the gas-phase dissociative electron attachment e⁻ + MeOH → CH2OH + H⁻, parent molecule: methanol by B2GP-PLYP-D3(BJ)//ωB97X-D3(BJ) (remark: not checked against measurements) → 0 K thermochemical limit for the reaction 3.47 eV
gas-phase dissociation InMe2(AsH3) → InMe2 + AsH3 by ωB97M-V//ωB97X-D3(BJ) (remark: not checked against measurements) → bond strength (BDE, 0 K) 0.16 eV
4H-SiC, O interstitial next to the O interstitial, 4H polytype, charge 0, on the C site with 4 Si at 1.88 to 1.90 Å, atom: C with 2 O at 1.40 to 1.42 Å and 2 Si at 1.85 Å, 1.4 Å from the defect by PBEsol ΔSCF on r2SCAN geometries (remark: such values missed their lab check) → carbon 1s core-electron binding energy minus its value at the same site in the defect-free lattice 3.09 eV, C 1s core-level binding energy shift relative to the average over C sites in the perfect crystal 3.06 eV
corundum (Al2O3), As atom occupying an Al lattice site, +2 charge state, 1 × 10²⁰ defects per cm³, excluding scattering by free carriers, isotropic average by r2SCAN + T-matrix and Boltzmann transport (remark: this method missed its lab check on dopants that give free carriers; the defect's scattering is probably a little low) → κL (300 K, boundary MFP 20 nm) 11.4 W m-1 K-1, κL (300 K, boundary MFP 100 nm) 18.4 W m-1 K-1, κL (300 K, boundary MFP 1000 nm) 27.2 W m-1 K-1
rearranged form of amorphous SiO2 with F, one impact of a neutral 35 eV Ar atom, incident along the normal, aimed at a point 0.1 Å from the middle of the widest gap between the top atoms, on a line that passes 1.84 Å from F 0.5 Å below the top and 1.56 Å from O 1.2 Å below the top, slab at 0 K, at the moment of the greatest force on the projectile by RPBE on r2SCAN geometries (remark: not checked against measurements; one trajectory, not a mean; a learned potential made the glass) → potential energy relative to the slab at rest and the projectile at infinity 17.30 eV
the gas-phase dissociative ionization e⁻ + ZnCl(OtBu) → ZnCl⁺ + OtBu + 2 e⁻ by r2SCAN-D4//ωB97X-D3(BJ) (remark: not checked against measurements) → 0 K thermochemical limit for the reaction 12.61 eV
t-Hf0.5Zr0.5O2:Be (P42/nmc) with 3.12% Be on the cation sublattice and 1.56% charge-compensating V_O on the O sublattice, film constrained in plane to the (111) net of the polar phase, biaxially strained by -2%, own lowest-energy orientation, alloy modeled by one Zr16Hf15BeO63 SQS by r2SCAN+rVV10 (remark: not checked against measurements; the tetragonal cell is distorted, and is tetragonal only on average) → shortest pseudocubic lattice parameter 5.070 Å, intermediate pseudocubic lattice parameter 5.083 Å, pseudocubic long-axis length 5.191 Å
gas-phase dissociative electron attachment e⁻ + Si(NMe2)3(OiPr) → Si(NMe2)2(OiPr)⁻ + NMe2 by ωB97M-V//ωB97X-D3(BJ) (remark: not checked against measurements) → 0 K thermochemical limit for the reaction 3.11 eV
monoclinic Nb6C5 (C2/m), r2SCAN structure, axes c < a < b by HSE06 + Boltzmann transport with a constant mean free path (remark: the same calculation in r2SCAN missed its lab check) → ordinary Hall effect (OHE) coefficient averaged over orientations at 295 K (weak field, negative for electrons) -2.94 ×10⁻¹⁰ m³/C
dissociative electron attachment to gas-phase IrF4 yielding F⁻ and IrF3 by ωB97M-V//ωB97X-D3(BJ) (remark: not checked against measurements) → 0 K thermochemical limit for the reaction 0.43 eV
β-Si3N4, Ti atom occupying a Si lattice site next to the H interstitial, charge +1, C1 symmetry, local vibrational mode: the 3rd highest of 4, a bend or wag of H across its bond to N by PBEsol at r2SCAN's lattice → harmonic vibrational frequency 1189 1/cm
glassy InGaZnO4, O atom (bonded to 1 In, 1 Ga and 1 Zn; to 2 In, 1 Ga and 1 Zn without the defect; 1.97 Å from the defect) at an O vacancy (charge +2; the missing O was bonded to 1 In, 1 Ga and 2 Zn; nearest metals Zn at 1.9 Å, Ga at 2.4 Å, Zn at 2.5 Å, In at 2.6 Å and Ga at 3.4 Å) by LAK on r2SCAN geometries (remark: such values missed their lab check; a learned potential made the glass; includes a lasting rearrangement of the glass) → ¹⁷O quadrupole coupling C_Q (eQV_zz/h) 4.57 MHz
amorphous In-Ga-Zn-O (In:Ga:Zn = 1:1:4), O atom (bonded to 1 In and 3 Zn; 2.84 Å from the defect) at interstitial H (charge -1; as H on metal; nearest metals Zn at 1.7 Å, Zn at 1.8 Å, Zn at 2.2 Å, Zn at 2.7 Å and Zn at 2.9 Å) by DFT (r2SCAN) (remark: such values missed their lab check; a learned potential made the glass; usually not the lowest form at this charge) → ¹⁷O quadrupole coupling C_Q (eQV_zz/h) -3.46 MHz, asymmetry ηQ of the quadrupole coupling tensor 0.52
BCl3 adsorbed on bare Si0.5Ge0.5(100), with buckled dimers (p(2×2)), coverage 0.82 per nm², reacted: split into BCl2 (on Ge) and Cl (on Si), 1 B-Cl bond opened by HSE06-D3//r2SCAN+rVV10 (remark: the same calculation in r2SCAN+rVV10 missed its lab check; one random arrangement of the alloy; other products may be lower) → adsorption energy of the reacted state relative to the gas-phase molecule (negative if exothermic) -2.04 eV
BaPt5 (P6/mmm, #191), cell and coordinates from the r²SCAN meta-GGA by r2SCAN+SOC → average carrier speed at the Fermi level 4.87 ×10⁵ m/s
halite-structured GaN with a cation-site Zn occupancy of 8.33% and an anion-site O occupancy of 8.33%, cell and ions relaxed to zero stress, single Ga44Zn4N44O4 SQS cell by r2SCAN+rVV10 → cell volume per cation 18.78 Å^3
SiCl4 adsorbed on bare tetragonal W2N(001), of the β-Mo2N type, coverage 0.68 per nm², reacted: split into Si (on W) and 4 × Cl (on W), 4 Si-Cl bonds opened by vdW-DF2 (remark: the same calculation in r2SCAN+rVV10 missed its lab check; the clean slab has a lower form in this method; the surface is metastable, as it has a lower form; other products may be lower) → adsorption energy of the reacted state relative to the gas-phase molecule (negative if exothermic) -5.17 eV
clean Ge(001)-2×1 at an in-plane strain of −3.0%, reaction GeH4(g) → GeH3* + H* (dissociative adsorption) at the two atoms of one dimer (bare Ge and bare Ge), 2.41 nm² supercell by r2SCAN+rVV10 (remark: this method missed its lab check on barriers) → activation barrier relative to the adsorbed state 0.66 eV, energy of the transition state above the separated reactants 0.29 eV, activation energy of the reverse reaction 1.95 eV, energetic span δE, max(Ej − Ei) with state j after state i 0.66 eV
reaction Si3H8* → SiH3SiHSiH3* + H* on Ru/Si-terminated CsCl-type RuSi(110) by harmonic transition-state theory on r2SCAN+rVV10//rev-vdW-DF2 (remark: the same calculation in rev-vdW-DF2 missed its lab check on barriers; a bond is so stretched that an adsorbate may be little more than its pieces; the surface itself rearranges; it probably has a faster way to split) → log10 of the site-normalized backward rate constant in s⁻¹ at unit coverages, 300 °C 7.9
polar orthorhombic (Pca21) Hf0.5Zr0.5O2 with Se on 3.12% of the anion sites, mechanically free, single Hf16Zr16O62Se2 SQS, monodomain, long axis as 1, polarization as 3, sign of P taken from the fluorite reference by hybrid DFT (HSE06) (remark: not checked against measurements) → elastic modulus C11 345 GPa, elastic modulus C22 355 GPa, elastic modulus C33 353 GPa, elastic modulus C23 122 GPa, elastic modulus C13 98 GPa, elastic modulus C12 149 GPa
diamond cubic Si (Fd-3m), interstitial Zr, charge +2, spin 1, about C3v symmetry, nucleus: Si with 4 Si at 2.35 to 2.36 Å, 4.54 Å from the atom with the most spin, mean of 6 alike by r2SCAN on HSE06 geometries → spin density integrated over the atom's Voronoi cell 0.008 electrons
CH3C(CH)CH on the (321) surface of molybdenum by rev-vdW-DF2 (remark: this method missed its lab check) → energy of formation from CH4(g) and H2(g) 1.99 eV
MgO (Fm-3m), B on Mg's site, charge -1, B relaxed off the site, no free-carrier scattering, 1e20 defects/cm³ by PBEsol (partly with r2SCAN force constants) + T-matrix and Boltzmann transport (remark: the same calculation in r2SCAN missed its lab check on dopants that give free carriers; the defect's scattering is probably a little low) → 200 K lattice thermal conductivity 51.3 W m-1 K-1, 400 K lattice thermal conductivity 28.6 W m-1 K-1, 600 K lattice thermal conductivity 19.5 W m-1 K-1
slab model of the tetragonal Hf0.5Zr0.5O2 (112) surface (P42/nmc, free-standing, 8 cation layers), indices for lattice parameters 3.6, 3.6 and 5.2 Å, cation planes alternately Hf and Zr, 1×2 slab, pristine surfaces by r2SCAN on r2SCAN+rVV10 geometries (remark: not checked against measurements; the film left that phase as it relaxed, and what it became depends on the search) → slab energy in excess of the bulk crystal divided by the total area of both surfaces 1.523 J/m^2, energy measured from that of the bulk P21/c monoclinic structure 549.9 meV per cation, magnitude of the vacuum-level offset between the two faces 0.00 eV
the reaction Ti(CH3)2Cp2* → Ti(CH3)Cp2* + CH3* on Si-terminated C54-TiSi2(111) precovered with 8.8 Si per nm², 1.82 nm² cell by harmonic transition-state theory on optB88-vdW//rev-vdW-DF2 (remark: the same calculation in rev-vdW-DF2 missed its lab check on clean surfaces' barriers; a pose with a barely broken bond is lower; an adsorbed state may be short-lived; the search may have missed a lower arrangement of the layer; may be too fast, as any rise to the separated fragments isn't counted) → decadic logarithm of the forward rate coefficient in s⁻¹ at 200 °C 11.2, decadic logarithm of the forward rate coefficient in s⁻¹ at 300 °C 11.3, decadic logarithm of the forward rate coefficient in s⁻¹ at 400 °C 11.4
Ru (P6_3/mmc, #194), In substitutional by LAK + defect scattering theory → direction-averaged residual resistivity per atomic percent in the dilute limit 7.39 μΩ cm per at.%
Ta2Si (I4/mcm), 0.2 at.% excess Si by PBEsol + transition-state theory with r2SCAN vibrations (remark: the same calculation in r2SCAN missed its lab check on diffusion in compounds; a lower path may exist) → local Arrhenius slope −kB ∂ln D/∂(1/T) at 300 °C for net-transport, non-tracer D of whole formula units along c 4.59 eV, log10[Df.u. (cm² s⁻¹)] for net mass transport, not tracer diffusion, at 100 °C, ∥ c -66.2, log10[Df.u. (cm² s⁻¹)] for net mass transport, not tracer diffusion, at 300 °C, ∥ c -44.7, log10[Df.u. (cm² s⁻¹)] for net mass transport, not tracer diffusion, at 400 °C, ∥ c -38.7
zincblende BAs, In atom occupying a B lattice site by DD-RSH-CAM (remark: this charge state isn't settled) → shortest In–As bond length, q = +1 2.38 Å, off-center distance of the In dopant, charge state +1 0.06 Å
the gas-phase reaction CHF3 → CF2 + HF by transition-state theory on ωB97M(2)//PBE0-D3(BJ) with Lindemann falloff (remark: the same calculation in ωB97M-V missed its lab check on main-group rates) → log10 k(T, p) in s⁻¹ for T = 300 °C, p = 100 Pa, bath gas N2 -14.2
amorphous In-Ga-Zn oxide (In:Ga:Zn = 2:2:1), Ga atom (bonded to 4 O; 3.80 Å from the defect) at interstitial H (charge +1; as a hydroxyl; nearest metals Zn at 2.4 Å, Zn at 2.6 Å, In at 2.7 Å, In at 2.7 Å and In at 2.8 Å) by DFT (r2SCAN) (remark: such values missed their lab check; a learned potential made the glass; the sign means little, as η is near 1) → gallium-71 quadrupolar coupling C_Q 10.0 MHz, asymmetry ηQ of the quadrupole coupling tensor 0.99
GaAs (F-43m, #216), uniaxial deformation normal to the (100) planes, Poisson effect suppressed by DFT (r2SCAN) → volumetric strain at a tensile strain of 18% 18.0 %, volumetric strain at a tensile strain of 21% 21.0 %, volumetric strain at a tensile strain of 24% 24.0 %, volumetric strain at a tensile strain of 27% 27.0 %, volumetric strain at a tensile strain of 30% 30.0 %, volumetric strain at a tensile strain of 33% 33.0 %
Ti3O (P312, #149), cell and coordinates from the r²SCAN meta-GGA by hybrid DFT (HSE06) → specific Sharvin conductance, (0001) plane 0.234 ×10¹⁵ S/m², specific Sharvin conductance, (10-10) plane 0.165 ×10¹⁵ S/m², specific Sharvin conductance, (11-20) plane 0.168 ×10¹⁵ S/m², specific Sharvin conductance, (10-11) plane 0.184 ×10¹⁵ S/m²